{"formula": "AlCs2F6Na", "sg": "Fm-3m, no. 225", "case": "neutral antisite sodium on the aluminum sublattice (Na_Al), 40-atom cell", "xc": "mTASK", "total spin moment per cell [Bohr magnetons]": 1.995, "maximum local spin moment [Bohr magnetons]": 0.217}
{"formula": "CrZnZr2", "sg": "P4/mmm, no. 123", "xc": "r2SCAN+rVV10", "remark": "doubtful: a missing or small moment may come from starting with too little spin, or none", "formation enthalpy [eV per atom]": 0.01}
{"formula": "O6Pb2RuTa", "sg": "R-3, no. 148", "xc": "SevenNet-l3i5 (machine-learned potential)", "elastic stiffness coefficient c11 [GPa]": 200.2, "elastic stiffness coefficient c12 [GPa]": 201.4, "elastic stiffness coefficient c13 [GPa]": 138.6, "elastic stiffness coefficient c33 [GPa]": 224.1, "elastic stiffness coefficient c44 [GPa]": 30.42}
{"formula": "Al7N2As5", "sg": "Cm", "case": "Cd substituting for Al (site 4 of 4), 1 in 14", "xc": "DFT-LDA", "remark": "doubtful", "total spin moment per cell [Bohr magnetons]": 0.000, "maximum local spin moment [Bohr magnetons]": 0.000}
{"formula": "Ag2Cu", "sg": "P3m1, no. 156", "case": "cadmium-on-silver substitution (Cd_Ag) (site 3 of 6), 1 in 24", "xc": "DFT-LDA", "remark": "doubtful: it includes the strain energy of another functional's geometry", "substitutional energy [eV]": -0.24}
{"formula": "B3W2(1 0 0) surface", "sg": "Imm2, no. 44", "case": "12.1 Å film", "xc": "HISS", "work function Φ [eV]": 5.08}
{"formula": "Hg3Mg2Te7Zn2", "sg": "P1, no. 1", "case": "gallium-on-zinc substitution (Ga_Zn) (site 1 of 2), 1 in 4", "xc": "DFT-LDA", "calculated E_gap (HOMO-LUMO) [eV]": 0.000}
{"formula": "Mg2S5SeZn4", "sg": "Cm, no. 8", "case": "gallium-on-zinc substitution (Ga_Zn) (site 2 of 4), 1 in 12", "xc": "GGA-PBEsol", "remark": "doubtful", "total spin moment per cell [Bohr magnetons]": 0.252, "maximum local spin moment [Bohr magnetons]": 0.056}
{"formula": "HfS3SeSn", "sg": "P3m1, no. 156", "case": "antimony-on-sulfur substitution (Sb_S) (site 4 of 6), 1 in 18", "xc": "optB88-vdW", "remark": "doubtful: the moment doesn't fit the electron count, so bands are partly filled on this k-mesh", "total spin moment per cell [Bohr magnetons]": 0.750, "maximum local spin moment [Bohr magnetons]": 0.125}
{"formula": "AgAuPt2Sc4", "sg": "R-3m, no. 166", "case": "neutral platinum monovacancy (V_Pt), 32-atom cell", "xc": "DFT-LDA", "density of states N(E) averaged over approximately E_F ± 0.4 eV [states/eV per atom]": 0.825}
{"formula": "Na2O4Pd3", "sg": "Immm, no. 71", "xc": "HSE", "calculated largest spacing between adjacent energy levels near the Fermi level [eV]": 1.984, "calculated E_gap (HOMO-LUMO) [eV]": 1.984}
{"formula": "Re2SSe3", "sg": "P-1", "xc": "r2SCAN+D3(BJ)", "calculated largest spacing between adjacent energy levels near the Fermi level [eV]": 1.187, "calculated E_gap (HOMO-LUMO) [eV]": 1.187}